First-principles data

GePd4Pt2Si2 (P1, No. 1) / r2SCAN / lattice constant a: 3.556 Å / lattice constant b: 6.474 Å / lattice constant c: 6.523 Å
Ti4AuC2Sb (P-6m2), neutral Au-on-Sb antisite, 32-atom cell, from the pure elements / PBEsol / formation energy: -0.55 eV
Al6As6BiGa2Sb (Cm, No. 8) / r2SCAN / mean distance from Ga to its 4 nearest neighbours: 2.494 Å
GeNi2Zn3 (Fd-3m, No. 227) / PBEsol / formation energy: -0.25 eV per atom